First-principles data

r2SCAN+SOC run on BaMgSeS (space group #25) finished: excess enthalpy over a mechanical mixture of Pmmn BaMgS₂ and Pmmn BaMgSe₂ = 15.45 meV/atom